First-principles data

Calculations on the reaction CH$_{3}$* + O* → CH$_{2}$* + OH* on the Ir(100) surface with rev-vdW-DF2 yield a C-H distance in the transition state (breaking bond) of 1.32 Å, a H-O distance in the transition state (forming bond) of 1.36 Å, a magnitude of the transition state's imaginary frequency (rigid slab) of 1456 cm-1, a net Bader charge on the adsorbate in the transition state of -0.78 e and a zero-point correction to the forward barrier of -0.12 eV.

With rev-vdW-DF2, we obtain for the reaction Rh(acac)(cod)* + O* → Rh(cyclo[CH2CH2CHCHCH2CHCHCH])(acac)* + OH* on Rh(111) precovered with 7.6 O per nm² (1.57 nm² cell, acac: acetylacetonate, cod: 1,5-cyclooctadiene) (remark: the layer has a lower arrangement that the search missed; the layer rearranges into a higher form than its reference, and a lower one may exist; the search may have missed a lower arrangement of the layer) a C-H distance in the transition state (breaking bond) of 1.54 Å, a H-O distance in the transition state (forming bond) of 1.09 Å, a magnitude of the transition state's imaginary frequency (rigid slab) of 574 cm-1, a net Bader charge on the adsorbate in the transition state of -0.23 e and a zero-point correction to the forward barrier of -0.18 eV.

Calculations on the reaction CH3OH* → CH2OH* + H* on Mo(321) precovered with 2.4 (Cp) per nm² (1.67 nm² cell) with rev-vdW-DF2 (remark: the layer has a lower arrangement that the search missed) yield a C-H distance in the transition state (breaking bond) of 1.46 Å, a magnitude of the transition state's imaginary frequency (rigid slab) of 1047 cm-1, a net Bader charge on the adsorbate in the transition state of -0.46 e and a zero-point correction to the forward barrier of -0.18 eV.